Computed values

- BiScO3 (space group R3c): DFT (r2SCAN) magnetic moment per atom 0.00 Bohr magnetons per atom
- (Se2S6)(I2) (space group P2/c): r2SCAN+D4 magnetic moment per atom 0.00 Bohr magnetons per atom
- NbFeH3 (space group Cmcm): DFT (r2SCAN) magnetic moment per atom 0.00 Bohr magnetons per atom
- Mg₃SbN (space group Pm3̄m): r2SCAN+rVV10 magnetic moment per atom 0.00 Bohr magnetons per atom
- MgCoGe (space group P4/nmm): DFT (r2SCAN) magnetic moment per atom 0.00 Bohr magnetons per atom
- Bi₃IrS₃ (space group R3): vdW-DF3-opt2 magnetic moment per atom 0.00 Bohr magnetons per atom
- NaZnH3 (space group Pm-3m): DFT-PBE magnetic moment per atom 0.00 Bohr magnetons per atom
- Th₂AsON (space group Pmmn): DFT (r2SCAN) magnetic moment per atom 0.00 Bohr magnetons per atom
- Ti₇O₉ (space group P6̄): DFT-PBE magnetic moment per atom 0.00 Bohr magnetons per atom
- VRuBe₂ (space group Fm3̄m): DFT (r2SCAN) magnetic moment per atom 0.00 Bohr magnetons per atom
- Cs₂CoH₅ (space group Fmm2): DFT (r2SCAN) magnetic moment per atom 0.00 Bohr magnetons per atom
- PbTe₂F₁₀ (space group P4̄m2): DFT (r2SCAN) magnetic moment per atom 0.00 Bohr magnetons per atom
- HfWOs (space group P4mm): DFT (r2SCAN) magnetic moment per atom 0.00 Bohr magnetons per atom
- BeAl2S4 (space group I-42m): DFT (r2SCAN) magnetic moment per atom 0.00 Bohr magnetons per atom
- MgH₅AsO₆ (space group P1): r2SCAN+rVV10 magnetic moment per atom 0.00 Bohr magnetons per atom
- MnSbO₄ (space group I4₁md): DFT (r2SCAN) magnetic moment per atom 0.67 Bohr magnetons per atom
- Ba2CrNbO6 (space group R3m): DFT (r2SCAN) magnetic moment per atom 0.00 Bohr magnetons per atom
- lithium magnesium germanate (Li₂MgGeO₄) (space group P2/m): r2SCAN+rVV10 magnetic moment per atom 0.00 Bohr magnetons per atom
- Tl₄MgI₆ (space group Im3̄m): r2SCAN+rVV10 magnetic moment per atom 0.00 Bohr magnetons per atom
- ZrTiSi2 (space group Pmc21): DFT (r2SCAN) magnetic moment per atom 0.00 Bohr magnetons per atom
- Ca3Os2Tc2O12 (space group P1): DFT (r2SCAN) magnetic moment per atom 0.00 Bohr magnetons per atom
- Sc₂Hf₅O₁₃ (space group Cm): DFT-PBE magnetic moment per atom 0.00 Bohr magnetons per atom
- ZrPdSn (space group F4̄3m): DFT-PBEsol magnetic moment per atom 0.00 Bohr magnetons per atom
- CaCrF₅ (space group C2/c): DFT-PBE magnetic moment per atom 0.00 Bohr magnetons per atom
- LiMgMn₂Te₄ (space group I4̄): r2SCANh magnetic moment per atom 1.12 Bohr magnetons per atom
- K₃TaSe₄ (space group I4̄3m): DFT (r2SCAN) magnetic moment per atom 0.00 Bohr magnetons per atom
- TlTe2 (space group Immm): r2SCAN+rVV10 magnetic moment per atom 0.00 Bohr magnetons per atom
- CaCuSb (space group P6₃/mmc): DFT-PBE magnetic moment per atom 0.00 Bohr magnetons per atom
- TlCuF4 (space group I4/mcm): DFT (r2SCAN) magnetic moment per atom 0.00 Bohr magnetons per atom
- MnCo₂B (space group Pna2₁): DFT (r2SCAN) magnetic moment per atom 1.47 Bohr magnetons per atom
- chalcopyrite cadmium tin arsenide: DFT-PBE magnetic moment per atom 0.00 Bohr magnetons per atom
- ScIr₃Al₂ (space group P3̄m1): DFT (r2SCAN) magnetic moment per atom 0.00 Bohr magnetons per atom